Simulation summary

C2/c Ba2ZnO3(001) on Ibam SiSe2(110) | r²SCAN+rVV10 | ideal work of separation (W_sep): 0.35 J/m² | shortest interfacial contact distance: 3.42 Å | interface dipole barrier: -0.02 eV
PtSi(011)/hexagonal BN(0001) interface | r²SCAN+rVV10 (remark: this method failed a lab check: work of separation) | ideal work of separation (W_sep): 0.35 J/m²